At the r2SCAN+rVV10 level, orthorhombic antipolar HfO$_{2}$ (space group No. 61, Pbca) containing lanthanum on 12.5% and molybdenum on 6.25% of its cation sites (stress-free, one quasi-random Hf26La4Mo2O64 cell) shows an average AIM (Bader) charge of La of 2.15 e, an average AIM (Bader) charge of Hf of 2.72 e, an average AIM (Bader) charge of Mo of 2.83 e and an average AIM (Bader) charge of O of -1.33 e. According to r2SCAN meta-GGA, an O atom (neighbours Ga at 1.87 Å (which has 3 O), In at 2.26 Å (6 O), In at 2.27 Å (6 O), In at 2.39 Å (6 O); 2.6 Å from the defect) at an O vacancy (charge +1; the missing O was bonded to 1 In and 2 Ga; nearest metals Ga at 1.9 Å, Ga at 2.0 Å, In at 2.5 Å, In at 2.9 Å and Ga at 3.2 Å) in indium gallium oxide (amorphous, 1 In per 1 Ga) (remark: not checked against measurements; a learned potential made the glass; it may ionize in a larger cell; this form is never the stable one in HSE06) has an isotropic hyperfine interaction constant of the ¹⁷O nucleus of -83.0 MHz, a principal ¹⁷O hyperfine coupling constant of smallest magnitude of -72.0 MHz, an intermediate-magnitude ¹⁷O A-tensor principal component of -72.0 MHz and a ¹⁷O HFC tensor principal value of greatest magnitude of -104 MHz. According to ωB97M-V//ωB97X-D3(BJ), gaseous HfCl3(AsH3) (name: (arsine)trichlorohafnium) (remark: not checked against measurements; a ground state's spin is unsure) has an adiabatic electron affinity (AEA) of 1.02 eV. At the rev-vdW-DF2 level, Ta(CH$_{2}$) on Al-terminated Al$_{3}$Ta(110) (remark: this method missed its lab check) shows a ΔE$_{f}$ (vs. Ta(s), CH$_{4}$(g), H$_{2}$(g)) of 2.36 eV. According to PBE0-D3(BJ)//ωB97X-D3(BJ), the reaction AuCl(NH$_{3}$)(g) + e⁻ → Au(NH$_{3}$)(g) + Cl⁻(g) (remark: not checked against measurements) has a 0 K thermochemical threshold energy of 0.84 eV. At the CCSD(T)//ωB97X-D3(BJ) level, gaseous Zn(OiPr) (name: isopropoxozinc) (remark: not checked against measurements; the ion is at best metastable) shows an adiabatic ionisation potential (AIP) of 8.01 eV. At the LAK on r2SCAN geometries level, an In atom (bonded to 5 O at 2.04 to 2.32 Å) in indium zinc oxide (amorphous, 5 In per 1 Zn) (defect-free, quenched sample 2) (remark: such values missed their lab check, which had only other elements; a learned potential made the glass) shows an indium-115 quadrupolar coupling C_Q of 160 MHz. According to ωB97M-V/SMD//B3LYP-D4 with 12 explicit outer waters, the reaction [Cu(OH)₃(H₂O)](aq) ⇌ [Cu(OH)₄]⁻(aq) + H⁺(aq) (remark: this method missed its lab check; the method's mean absolute error on like measurements is 1.6 log units) has a dissociation constant (pKa, 25 °C) of 4.6 and a ΔG° of reaction at 25 °C of 26.2 kJ mol⁻¹. According to ωB97M-V/SMD//B3LYP-D4, the reaction Ge(GeH$_{3}$)F$_{2}$-GeH$_{3}$ + OH⁻ (Ge-Ge cleavage, aqueous, Ge cluster model) (3 further explicit waters, etchant at 1 mol/L, associative path) (remark: this method missed its lab check; ωB97M-V's barriers for Ge and SiGe are far above those from measured etch rates) has an overall free-energy barrier ΔG‡ (25 °C, largest climb from the reactants or any earlier minimum) of 106.0 kJ mol⁻¹, a log10 of the pseudo-first-order Eyring rate constant per bond in s⁻¹ at 25 °C and 1 mol/L etchant of -5.8 and a log_10 of the per-bond second-order Eyring rate constant (M⁻¹ s⁻¹) at 25 °C in the dilute limit of 1.6. At the r2SCAN with semicore states level, an O atom (bonded to 1 Ga and 3 Zn at 1.93 to 2.03 Å) in gallium zinc oxide (amorphous, 1 Ga per 2 Zn) (defect-free, quenched sample 1) (remark: such values missed their lab check; a learned potential made the glass) shows a ¹⁷O quadrupole coupling constant (C_Q) of 1.75 MHz. According to r2SCAN on r2SCAN+rVV10 geometries, a C atom (in C9H17HfN2; bonded to H, 2 C and Hf; one of 5 alike) of the adsorbed product of the step O-H* + HfCp(NMe2)3 → O-Hf(C5H5)(NMe2)2* + HNMe2 on hydroxylated m-HfO$_{2}$(-111) slab with 2.3 singly coordinated and 2.3 bridge-bonded OH groups per nm² of surface (coverage 0.76 per nm²) (remark: the product may have lower forms) has a ground-state Bader charge of C of -0.20 e, a Bader charge of C with the core hole (hole charge included) of -1.29 e, an increase in the adsorbate's Bader electron population with the core hole (an overestimate of the charge transfer) of 0.18 and a difference between the highest and lowest initial-state C 1s shifts of like atoms of 0.13 eV. At the PBE0-D3(BJ)//ωB97X-D3(BJ) level, the gas-phase dissociative ionization e⁻ + Rh(PF3)3 → Rh(PF3)2⁺ + PF3 + 2 e⁻ (remark: not checked against measurements) shows a 0 K thermochemical threshold energy of 8.93 eV. At the rev-vdW-DF2 on r2SCAN+rVV10 geometries level, the reaction Si-C + HCl → Si-Cl + H-C of one molecule with one Si-C bond in hydrogenated amorphous silicon carbonitride (SiCN:H) with 39% H (modelled as Si36N22C28H54) (at one 1.89 Å bond picked for a low transition state and for a low product, with the attacked Si bonded to 1 H, 1 N and 2 C, and the leaving C to 1 H and 3 Si at angles of 90°, 110° and 146° to the bond) (remark: the same calculation in r2SCAN+rVV10 missed its lab check on reaction energies; the glass is a bond-switching model) shows an E(product) − E(empty glass) − E(free molecule) of -1.99 eV. According to transition-state theory on r2SCAN+rVV10, the reaction O-H* + SiCl4 → O-SiCl3* + HCl on amorphous SiO2 with 4.1 OH per nm² (1.45 nm² cell, gas at 10 Pa) (remark: this method missed its lab check on sticking probabilities; one patch of a glass that a learned potential made; the adsorbed and transition states count from slightly different forms of the surface; the slab has a lower form) has a log₁₀ of the net reaction rate per surface site (s⁻¹) at 150 °C, side reactions ignored of -7.0, a log₁₀ of the net reaction rate per surface site (s⁻¹) at 250 °C, side reactions ignored of -5.8, a log₁₀ of the net reaction rate per surface site (s⁻¹) at 350 °C, side reactions ignored of -4.9 and a log₁₀ of the net reaction rate per surface site (s⁻¹) at 450 °C, side reactions ignored of -4.3. According to DD-r2SCAN, Hf on Y's site in cubic Y2O3 (space group Ia-3) (in its lowest form at each charge) (remark: its two charges lie on unlike sites or axes; not checked against measurements) has a (0/+) thermodynamic transition level above the valence band edge of 5.95 eV, a pressure coefficient of the (+1/0) charge transition level with respect to the valence band edge of 18 meV/GPa and a pressure coefficient of E$_{C}$ − ε(+1/0) of 11 meV/GPa. At the r2SCAN meta-GGA level, the Vac$_{\mathrm{Si}}$-Li$_{\mathrm{i}}$ associate in Si (net spin 2 μB at charge -1 and 1 μB at charge -2) (remark: the spin is unsure; one charge would lose its carrier to a band; such energies were too low in their lab check) shows a vertical photoionization energy for electron emission from charge state -2 of 0.08 eV and a vertical emission energy for radiative capture of a hole by the defect in charge state -2 of 0.69 eV. At the ωB97M-V/C-PCM//B3LYP-D4 level, aqueous-phase hydrolysis by H2O of the Si–N bond of the SiO_xN_y model cluster Si(OSiH$_{3}$)$_{2}$(NH$_{2}$)-NHSiH$_{3}$ (3 further explicit waters, in pure water, associative path) (remark: this method missed its lab check) shows a relative Gibbs energy of the pre-reactive complex (25 °C, separated reactants as zero) of 20.6 kJ mol⁻¹, a ΔG(separated reactants → TS1) for Si-O formation with 3 H transfers at 25 °C of 93.7 kJ mol⁻¹, a Gibbs free energy of the first intermediate (adduct) relative to the separated reactants at 25 °C of -0.8 kJ mol⁻¹, a relative Gibbs energy of TS2 (2 H transfers, 25 °C, separated reactants = 0) of 55.1 kJ mol⁻¹, a relative Gibbs energy of the adduct INT2 (25 °C, separated reactants as zero) of 33.3 kJ mol⁻¹ and a G$_{rel}$ of the product complex (25 °C, reference: infinitely separated reactants) of -30.7 kJ mol⁻¹. At the r2SCAN+rVV10 level, antipolar orthorhombic (Pbca) ZrO2 with Dy on 6.25% of the cation sites and compensating vacancies on 1.56% of the O sites (stress-free, one quasi-random Zr30Dy2O63 cell) (remark: not checked against measurements) shows a short lattice constant of the pseudocubic cell of 5.050 angstrom, an intermediate axis length of the pseudocubic unit cell of 5.113 angstrom and a longest pseudocubic lattice parameter of 5.274 angstrom. At the HSE06 hybrid DFT level, Cu$_{\mathrm{Ti}}$ in anatase O$_{2}$Ti (charge +2, spin 5/2, about Cs symmetry, nucleus: O with 3 Ti at 1.91 to 2.03 Å, 3.88 Å from the atom with the most spin, mean of 2 alike) (remark: a lower, rearranged state exists) shows a ¹⁷O Fermi contact term of -2.33 MHz, an A$_{dip}$(¹⁷O) (A∥ = A$_{iso}$ + 2A_dip) of -1.62 MHz, a nuclear quadrupole coupling constant of ¹⁷O of 1.48 MHz, an asymmetry parameter of the electric-field-gradient (EFG) tensor of 0.54, a spin density integrated over the atom's Voronoi cell of 0.050 electrons and a spin-up minus spin-down s occupation in the atom's PAW sphere of 0.002 electrons. At the r2SCAN meta-GGA level, an O vacancy with added H near the interface of orthorhombic Hf0.5Zr0.5O2(100) on amorphous SiO2 (0.7 Å into the orthorhombic Hf0.5Zr0.5O2 from interface 1) (remark: one site in one model; not checked against measurements) shows a detachment energy of hydrogen as a free atom, with the charge state staying at +1 of 3.67 eV and a binding energy (positive if bound) relative to a free H atom (Fermi level at the CBM of orthorhombic Hf0.5Zr0.5O2) of 3.33 eV. At the DFT (PBEsol) level, Co dopant at the fcc-Cu Σ19[1-10](331) STGB (one solute atom per 1.11 nm²) (remark: the same calculation in r2SCAN missed its lab check) shows an E$_{seg}$ at the most favorable segregation site, relative to a substitutional site in bulk Cu (negative if bound) of 0.04 eV. At the PBEsol + Boltzmann transport with a constant mean free path level, NbSiAs (space group P4/nmm) (r2SCAN structure) (remark: the same calculation in r2SCAN missed its lab check; the mean Hall coefficient's sign depends on the scattering that is assumed) shows an ordinary Hall effect (OHE) coefficient in a weak a-axis magnetic field at 295 K (negative for electrons) of -2.71 ×10⁻¹⁰ m³/C, a low-field ordinary R$_{H}$ (295 K, H ∥ c) of 21.5 ×10⁻¹⁰ m³/C and a direction-averaged initial slope dρ_H/dB of the ordinary Hall resistivity at 295 K (negative if electron-like) of 5.35 ×10⁻¹⁰ m³/C. At the r2SCAN meta-GGA level, monoclinic β-Ga$_{2}$O$_{3}$ (C2/m) with 1.11% of the O atoms replaced by H (6.3×10²⁰ cm⁻³) (periodic array of neutral dopants, site beside 3 Ga (1 of them tetrahedral), at the undoped r2SCAN lattice, site symmetry m, no spin-orbit coupling) (remark: the same calculation in HSE06 missed its lab check; another form is close in energy, and other methods may prefer it) shows a theoretical ΔE$_{g}$ on doping (host-like band edges) of 0.081 eV. At the DD-PBE0 on HSE06 geometries level, the Mg$_{\mathrm{Zn}}$-Vac$_{\mathrm{Zn}}$ associate in zinc oxide ZnO (charge -1, spin 1/2, about Cs symmetry, nucleus: Zn with 4 O at 1.96 to 1.99 Å, 3.56 Å from the atom with the most spin, mean of 2 alike) shows a quadrupole coupling constant of ⁶⁷Zn of 3.53 MHz and a spin density integrated over the atom's Voronoi cell of -0.001 electrons.